Calculated properties

formula	symmetry	method	result
potassium samarium magnesium chloride (KSmMgCl6)	P-31c, #163	r²SCAN+rVV10	average volume per atom 28.9 A^3/atom
In4As3P	P-43m, #215	r²SCAN+rVV10	rate of change of the band gap with pressure 88.2 meV/GPa; computed hydrostatic deformation potential of the gap (dE_g/dlnV) -5.53 eV; computed volume deformation potential of the minimum direct band gap -5.53 eV; B 62.7 GPa
rubidium sodium calcium bromide (Rb3Na3CaBr8)	R-3m, #166	r²SCAN+rVV10	electron effective mass mn* (density of states) 0.38 m_e; effective conduction band density of states (300 K) 5.9e+18 cm^-3; ΔE to next CB 0.83 eV; mh* 3.6 m_e; density of states effective mass of holes 5.8 m_e; effective valence band density of states (300 K) 3.5e+20 cm^-3
sodium uranium tantalum oxide (Na2UTaO6)	P4mm, #99	r²SCAN+U	electron effective mass mn* (density of states) 5.0 m_e; effective conduction band density of states (300 K) 2.8e+20 cm^-3; gap to the next-higher conduction band in the same spin channel 0.03 eV; density of states effective mass of holes 33 m_e; effective valence band density of states (300 K) 4.7e+21 cm^-3; E(VB) − E(VB−1) in the spin channel of the valence-band maximum 1.05 eV